Relaxed structures from a DFT study of Pd on Si's site in Si3N4 (P63/m)

They can include metastable forms, forms that only their symmetry keeps from distorting, and reference structures, such as a clean host or a free molecule. Many lattices were held, and may come from another functional. Learned potentials proposed many of the starting structures, and made any amorphous part.

A supercell with the defect (96 N, 1 Pd and 71 Si atoms), relaxed in HSE06:
168
Lattice="0 -13.173 0 11.4082 -6.5865 0 -3.8027 6.5865 11.6245" pbc="T T T"
N 8.642 -15.365 0.725
Si 5.511 -14.757 0.727
Pd 2.799 -14.275 0.725
Si 10.022 -14.308 0.725
N 5.019 -13.056 0.726
N 8.986 -11.2 0.723
N 1.377 -11.076 0.727
Si -0.231 -10.464 0.727
Si 7.394 -10.518 0.724
N -0.013 -8.755 0.726
N 7.626 -8.806 0.726
N 4.833 -8.74 0.728
Si 1.588 -8.107 0.727
Si 9.228 -8.126 0.726
Si 6.257 -7.751 0.728
N 1.395 -6.385 0.727
N 9.034 -6.396 0.727
N 5.211 -4.784 0.729
Si 3.626 -4.125 0.729
N 4.04 -2.473 0.73
N 1.143 -2.3 0.726
N 10.391 -17.574 2.187
Si 7.859 -15.871 2.191
N 6.296 -15.113 2.203
N 9.981 -13.368 2.178
Si 5.129 -12.023 2.191
Si 9.823 -11.641 2.178
Si 2.165 -11.545 2.196
N 6.574 -11.051 2.161
N 3.794 -10.946 2.173
Si 4.022 -9.234 2.18
N 10.072 -8.562 2.175
N 2.434 -8.537 2.183
N 6.247 -6.824 2.198
Si 1.366 -5.45 2.187
Si 9.007 -5.449 2.181
Si 6.047 -5.11 2.196
N 2.807 -4.489 2.194
N 0.005 -4.393 2.188
N 7.623 -4.406 2.181
Si 0.27 -2.674 2.168
N 2.172 -13.226 2.293
N 8.644 -15.361 3.642
Si 5.389 -14.69 3.635
Si 10.024 -14.31 3.633
N 5.184 -12.967 3.635
N 8.979 -11.208 3.626
Si -0.229 -10.467 3.649
Si 7.389 -10.524 3.622
N -0.01 -8.758 3.633
N 4.831 -8.76 3.638
N 7.621 -8.81 3.626
Si 1.588 -8.107 3.639
Si 9.218 -8.125 3.625
Si 6.249 -7.761 3.645
N 1.391 -6.387 3.642
N 9.029 -6.395 3.635
N 5.189 -4.607 3.625
Si 3.593 -3.904 3.623
N 1.036 -2.207 3.649
N 3.784 -2.169 3.586
Si 2.376 -1.116 3.632
N 1.38 -11.087 3.676
Si 5.172 -12.018 5.091
Si 2.202 -11.63 5.096
N 3.801 -10.971 5.092
N 6.582 -11.007 5.078
Si 4.013 -9.256 5.087
N 2.432 -8.544 5.091
N -1.423 -6.785 5.086
N 6.204 -6.794 5.086
Si 1.381 -5.431 5.085
Si 8.988 -5.437 5.085
Si -1.595 -5.061 5.082
Si 6.014 -5.067 5.084
N -0.001 -4.396 5.092
N 2.788 -4.41 5.08
N 7.606 -4.395 5.08
Si 0.215 -2.683 5.09
Si 7.818 -2.679 5.086
N -1.368 -1.975 5.088
N 6.228 -1.97 5.082
N 2.369 -0.187 5.102
N -1.026 2.182 5.097
N 8.622 -15.352 6.535
N 5.21 -12.971 6.539
N 8.977 -11.188 6.526
Si -0.215 -10.491 6.55
Si 7.39 -10.495 6.53
N 4.82 -8.76 6.539
N 7.604 -8.779 6.536
Si 1.589 -8.102 6.541
Si 9.2 -8.106 6.536
Si -1.391 -7.734 6.537
Si 6.224 -7.739 6.541
N 1.408 -6.378 6.539
N 9.02 -6.381 6.538
N 5.175 -4.614 6.534
Si 3.589 -3.911 6.537
N 1.022 -2.179 6.543
N 3.799 -2.194 6.53
Si 5.394 -1.523 6.54
Si 2.418 -1.149 6.54
N 1.372 -11.192 6.557
N -0.005 -8.773 6.55
Si 5.183 -12.025 7.994
N 3.803 -10.981 7.996
N 6.578 -10.994 7.982
Si 4.015 -9.265 7.99
N 2.426 -8.553 7.996
N -1.437 -6.773 7.976
N 6.185 -6.786 7.986
Si 1.37 -5.429 7.987
Si 6.012 -5.063 7.987
Si -1.601 -5.042 7.984
N -0.002 -4.384 7.992
N 2.783 -4.421 7.992
N 7.604 -4.397 7.981
Si 0.212 -2.67 7.993
Si 7.82 -2.685 7.988
N -1.369 -1.957 7.989
N 6.234 -1.979 7.988
N 2.402 -0.208 7.997
Si -2.42 1.154 7.992
Si 2.211 1.52 8
N -1.016 2.18 8.005
Si 7.376 -10.467 9.429
N 4.841 -8.774 9.433
N 7.595 -8.758 9.445
Si 1.586 -8.102 9.443
Si -1.429 -7.701 9.445
Si 6.221 -7.723 9.441
N 1.382 -6.379 9.442
N 5.176 -4.622 9.443
N -2.424 -4.499 9.404
Si 3.587 -3.938 9.45
N 1.029 -2.175 9.444
N 3.818 -2.224 9.45
Si -2.214 -1.521 9.439
Si 2.446 -1.175 9.436
N -2.411 0.199 9.436
N 5.225 0.191 9.443
N -2.769 4.38 9.428
N -0.019 -8.753 9.495
Si 5.415 -1.539 9.452
N 1.386 1.98 9.459
Si -0.21 2.684 9.46
N -1.633 -6.639 10.784
Si 5.205 -12.035 10.898
N 3.821 -10.993 10.897
N 6.588 -10.988 10.892
Si 4.056 -9.284 10.885
N 2.493 -8.527 10.875
N 6.178 -6.781 10.896
Si 1.326 -5.435 10.886
Si 6.02 -5.054 10.894
Si -1.638 -4.958 10.882
N 2.772 -4.464 10.912
N -0.009 -4.359 10.909
N 7.611 -4.393 10.887
Si 0.219 -2.647 10.901
N 6.269 -1.976 10.902
N -1.369 -1.95 10.896
N 2.445 -0.237 10.883
Si -2.437 1.137 10.891
Si 2.244 1.476 10.886
N -0.995 2.098 10.889
Si -3.533 3.912 10.91
